Simulation summary

Compound & Functional & Minimum Mo-Mo internuclear distance [Å] \\
\hline
Σ37 (610)[001] symmetric tilt grain boundary in bcc Mo & r²SCAN & 2.54 \\